crystal; space group; system; functional; result; experimental value
cubic GdPaIr4; #216; -; r²SCAN; "D_calc 17.84 g/cm3; decomposition energy (negative if stable) 69 meV/atom; cohesive energy E_c 7.29 eV/atom; electronic density of states at the Fermi level N(E_F) 1.14 per eV per atom"; -
cubic LaMn3Cr4O12; #204; -; PBE; total magnetic moment per atom 0.00 μB/atom; -
rhombohedral MnS3; #148; -; PBE; total magnetic moment per atom 0.00 μB/atom; -
K3AuO; Pm-3m; -; PBE; total magnetic moment per atom 0.00 μB/atom; -
cubic U2Os6B; #225; -; r²SCAN; calculated E_g 0.00 eV; -
RbV2HSe2; P4/mmm; -; r²SCAN; ΔE_f -1.01 eV/atom; -
rhombohedral MgHfO3; #161; -; PBE0; total magnetic moment per atom 0.00 μB/atom; -
LiPO3; Pbcn; -; HSE06; calculated E_g 7.83 eV; -
hexagonal ScMnCo4; #186; -; r²SCAN; ΔE_f -0.24 eV/atom; -
Ac2PdGe; Fm-3m; -; r²SCAN; total magnetic moment per atom 0.00 μB/atom; -
tetragonal Pd3I4Cl2; #98; -; PBE; ΔE_f -0.34 eV/atom; -
MnCrSe2; Pnnm; -; r²SCAN; "D_calc 5.66 g/cm3; decomposition energy (negative if stable) 51 meV/atom; cohesive energy E_c 3.73 eV/atom; electronic density of states at the Fermi level N(E_F) 0.24 per eV per atom"; -
tetragonal AcCuCl4; #125; -; HSE06; calculated minimum direct band gap 4.43 eV; -
tetragonal RbMn2CuAs2; #129; -; r²SCAN+rVV10; average volume per atom 20.9 Å³ per atom; -
Mn2PtGa2; Cmmm; -; r²SCAN+rVV10; "D_calc 10.20 g/cm3; decomposition energy (negative if stable) 60 meV/atom; cohesive energy E_c 4.26 eV/atom; electronic density of states at the Fermi level N(E_F) 0.38 per eV per atom"; -
hexagonal UTa3C2N2; #187; -; r²SCAN; E(lowest non-FM order) − E(FM) -43 meV per magnetic atom; -
orthorhombic VI2; #62; transition: Curie; r²SCAN+rVV10 fit to orders, mean field; T_C^MFA (total-energy mapping) 79 K; -
orthorhombic NaCr2F6; #31; -; r²SCAN; total magnetic moment per atom 0.78 μB/atom; -
NaTiAs; P4/nmm; -; r²SCAN; average volume per atom 21.0 Å³ per atom; -
tetragonal LiBS2O8; #81; -; r²SCAN; r2SCAN electronic dielectric constant 2.34; -
ScRe; Pm-3m; -; r²SCAN; average volume per atom 17.0 Å³ per atom; -
orthorhombic As2O3; #43; -; r²SCAN+rVV10; "D_calc 3.96 g/cm3; decomposition energy (negative if stable) 55 meV/atom; cohesive energy E_c 4.18 eV/atom"; "As2O3 (cubic, Fd-3m): density = 3.874 g/cm³; As2O3 (phase not stated): cohesive energy = 4.16 eV per atom (heats of formation)"
Tc2NiBe3; P63/mmc; -; r²SCAN; "D_calc 7.75 g/cm3; decomposition energy (negative if stable) -13 meV/atom; cohesive energy E_c 5.16 eV/atom; electronic density of states at the Fermi level N(E_F) 0.56 per eV per atom"; -
trigonal Ca2SeCl2; #164; -; G0W0 with the Bethe-Salpeter equation (from r²SCAN); "energy of the lowest-lying direct excitonic state at the G₀W₀+BSE level 5.41 eV; calculated excitonic binding energy entering the optical bandgap 0.86 eV"; -
orthorhombic CuGe4P3; #25; -; r²SCAN; "D_calc 4.63 g/cm3; decomposition energy (negative if stable) 15 meV/atom; cohesive energy E_c 3.79 eV/atom; electronic density of states at the Fermi level N(E_F) 0.04 per eV per atom"; -
orthorhombic Cs3OCl; #63; -; HSE06; calculated E_g 2.25 eV; -
monoclinic TlNbO4; #13; -; r²SCAN+rVV10; total magnetic moment per atom 0.00 μB/atom; -
orthorhombic AgAuTe; #63; -; HSE06; calculated E_g 0.00 eV; -
orthorhombic Ce2UO6; #71; -; r²SCAN+U; "max. atomic moment 0.95 μ_B; E(lowest non-FM order) − E(FM) 5.9 meV per magnetic atom"; -
cubic Cs2AgIrF6; #225; -; r²SCAN; ΔE_f -2.17 eV/atom; -
trigonal V3TeBr7; #156; -; HSE06; calculated minimum direct band gap 1.38 eV; -
tetragonal ThOTe; #129; -; r²SCAN+rVV10; "rigidity modulus 55 GPa; elastic modulus (E) 135 GPa"; -